Computed values

| Compound | Symmetry | Case | Theory | Remark | Result |
|---|---|---|---|---|---|
| Ag<sub>6</sub>In<sub>4</sub>Sr | P3, trigonal | Ge incorporated on the In sublattice (Ge<sub>In</sub>) (11-fold site), 1 in 12 | AM05 | - | electronic DOS in a window of about ±0.4 eV centered on the Fermi energy 0.372 states/eV per atom |
| Z phase (CrNNb) | - | Sn incorporated on the Cr sublattice (Sn<sub>Cr</sub>), 1 in 8 | rev-vdW-DF2 | - | electronic DOS in a window of about ±0.4 eV centered on the Fermi energy 0.467 states/eV per atom |
| mitrofanovite Pt<sub>3</sub>Te<sub>4</sub> | R-3m, rhombohedral | vanadium incorporated on the Pt sublattice (next to 3 Pt and 3 Te), 1 in 12 | r2SCAN+SOC | - | electronic DOS in a window of about ±0.4 eV centered on the Fermi energy 0.356 states/eV per atom |
| CmO<sub>2</sub> | Fm-3m, cubic | N incorporated on the O sublattice (N<sub>O</sub>), 1 in 16 | r2SCAN | doubtful | electronic DOS in a window of about ±0.4 eV centered on the Fermi energy 0.545 states/eV per atom; spin polarization P close to the Fermi level 100 % |